Simulation summary

SnSi5C2 in #38 by r2SCAN meta-GGA -> wavenumber of the lowest-lying optical phonon at the Brillouin zone centre (negative if imaginary) 93.24 1/cm
Si3CGe2 in #119 by HSE12s (remark: without LO-TO splitting) -> highest Γ-point phonon frequency 616 1/cm
InIr2Hf in #123 by DFT-LDA -> cell volume per atom 16.4 Å³ per atom
Ga2In2AlAs5 in #8 by HISS -> hole conductivity effective mass (directional harmonic mean) 0.180 m_0, formation energy referenced to the Imm2 phases of Al3Ga2As5 and In3Ga2As5 2.970 meV per atom
zinc-blende CdTe in #216, +3.38% shear deformation between [001] and [110] by GGA-PBEsol (remark: doubtful) -> static k value 12.0; vs measured: CdTe (F-43m): static permittivity = 10.4 (single crystal, 293 K, polished on pitch, infrared reflectivity)
ScNbO4 in I41/a by HSE06 hybrid DFT -> cell volume per atom 10.9 Å³ per atom
LiO in #187 by HSE06+BSE -> Eb (lowest direct exciton) 2.582 eV
Cd2GeTe4 in #82, using the Hg2GeTe4 cell parameters by r2SCAN meta-GGA -> calculated bandgap 0.92 eV
Ca4S3Se in #123, under 1.5 GPa pressure by WC -> cell volume per atom 22.6 Å³ per atom
AlIn2PAs2 in #8 by rev-vdW-DF2 -> electron effective mass m* 0.04 m_0
ZrGd3O in #115 by MACE-MPA-0 (machine-learned potential) -> bulk modulus B0 83 GPa
Zn4S3Te in #8 by PET-MAD-S 1.6 (machine-learned potential) -> bulk modulus B0 66 GPa
NiPtCo2Mo2 in #123, using the Fe2Co2PtNi cell parameters by GGA-PBEsol -> wavenumber of the lowest-lying optical phonon at the Brillouin zone centre (negative if imaginary) 113.7 1/cm
Pb3SrO4 in #107 by r2SCAN+rVV10 (remark: doubtful) -> unit-cell parameter c 9.022 angstrom
Ga5ZnNb2 in #65, using the Hf2ZnGa5 cell parameters by GGA-PBEsol (remark: without LO-TO splitting) -> highest Γ-point phonon frequency 234 1/cm
BiCaAu in #216 by MACE-MPA-0 (machine-learned potential) -> enthalpy of formation -0.71 eV/atom